| crystal | space group | case | method | remark | result | lab value |
|---|---|---|---|---|---|---|
| rock-salt magnesium oxide | - | (110) surface, 4.5-Å-thick slab | DFT (LDA) | - | γ_surf 2.8 J m-2 | MgO (Fm-3m): mean surface energy 1 J/m² (298 K, in vacuum or inert gas) |
| Nb1 Te4 W1 | P-6m2 | substitutional I impurity at the Te site (next to 3 W), 1 out of 16 | DFT (LDA) | doubtful: the average over energy may be far from the value at the Fermi level itself, and can even change the other way | density of states N(E) averaged over approximately EF ± 0.4 eV 0.476 states/eV per atom | - |
| As1 Li2 P1 Zn2 | R3m | (11-20) surface, 6.2-Å-thick slab | DFT-r2SCAN | - | ionization potential 4.4 eV | - |
| Ac3 In1 | P63/mmc | neutral In vacancy, supercell size: 24 atoms, chemical potential limit: Ac-rich | DFT-PBEsol | - | E_f 2.0 eV | - |